Simulation summary

compound, symmetry, case, theory, result
Zr2CoSi2, C2/m, -, HSE12s, density of states N(E) averaged over approximately EF ± 0.2 eV 0.484 states/eV per atom
Ti₂VSi₃ (010) surface, Amm2, film thickness 9.3 Å, r2SCAN, γ_surf 2.2 J m-2